With PW6B95-D3(BJ)//ωB97X-D3(BJ), we obtain for the reactant complex of the gas-phase reaction Hf(CH3O)3Cp + Si(OH)(CH3)(OSiH3)2 → Hf(OSi(CH3)(OSiH3)2)(CH3O)3 + CpH (singlet; second reactant: a molecular model of a silanol beside a methyl; surface modeled: a low-k organosilicate) (remark: not checked against measurements) a H − H(separated reactants) at 298 K of -62.6 kJ mol⁻¹.
Calculations on gaseous SiF(OMe) (name: fluoro(methoxo)silicon) with B2GP-PLYP-D3(BJ)//ωB97X-D3(BJ) (remark: not checked against measurements; the ion is at best metastable) yield an AEA of -0.07 eV and a first VDE of the corresponding monoanion of 0.29 eV.
With RPBE ΔSCF on r²SCAN+rVV10 geometries, we obtain for a C atom (in C5H9N2, which has no bond to the surface; bonded to 3 H and N; one of 2 alike) of reacted 1,3-dimethylimidazol-2-ylidene (turned into C5H9N2 (with H from the slab, with no bond to the surface)) on TiN(111) with a complete O monolayer at the would-be N positions and 1/3 ML of H bound to O (coverage 1.08 × 10¹⁴ cm⁻²) (remark: its lab check passed, but had no case like this; an idealized termination; other products may be lower; the hole is probably overscreened in this small cell; a charge-transfer final state, so the main line may lie higher) a C 1s BE (vs. E_F, one-point calibration to experiment) of 287.52 eV.
With transition-state theory on ωB97M-V//r²SCAN+rVV10, we obtain for GaCl3 adsorbed on amorphous SiO2 with 4.1 OH per nm² (1.45 nm² cell, gas at 10 Pa) (remark: not checked against measurements; one patch of a glass that a learned potential made; the slab has a lower form) a log10 of the equilibrium fractional coverage of the molecular (non-dissociated) precursor state at 250 °C, ignoring its reactions of -0.9.
With DFT (r2SCAN), we obtain for the point defect Ta_Ir in fcc iridium in #225 (remark: the same calculation in PBEsol missed its lab check) a V_rel of 2.9 Å^3, a formation energy sensitivity to equibiaxial tensile strain in the (111) plane, ∂E_form/∂ε of -101 meV/% and a ∂E_form/∂ε for [100] uniaxial loading with free lateral relaxation, tensile strain positive of -30 meV/%.
Calculations on an isolated pair of neutral Sb and Hf atoms (lowest electronic state found, relative to the separate atoms) with scalar-relativistic PBE0 (remark: not checked against measurements; lacks spin-orbit coupling, which matters here) yield a potential energy of interaction with the atoms 1.8 Å apart of 8.956 eV, a potential energy of interaction with the atoms 2 Å apart of 1.762 eV, a potential energy of interaction with the atoms 2.2 Å apart of -1.451 eV and a potential energy of interaction with the atoms 2.4 Å apart of -2.543 eV.
With ωB97M-V//ωB97X-D3(BJ), we obtain for the gas-phase dissociation GaMe2(SMe)⁺ → GaMe2 + SMe⁺ (remark: not checked against measurements) a dissociation energy at 0 K of 4.40 eV.
Calculations on the reaction AlCl2I* → AlClI* + Cl* on Al/Ni-terminated NiAl(110) with optB88-vdW//rev-vdW-DF2 (remark: this method puts whole depositions too far uphill; a pose with a barely broken bond is lower) yield a ΔE of reaction with adsorbates at infinite separation of 0.31 eV.